With PBEsol on HSE06 geometries, we obtain for Cl on O's site next to Nb on Zr's site in monoclinic ZrO2 (space group P21/c) (charge 0, spin 1, on the O site with 3 Zr at a mean 2.09 Å, about C1 symmetry) a net spin on all the Cl atoms of 0.06 electrons, a net spin on all the Nb atoms of 1.23 electrons, a net spin on all the O atoms of 0.45 electrons and a net spin on all the Zr atoms of 0.26 electrons.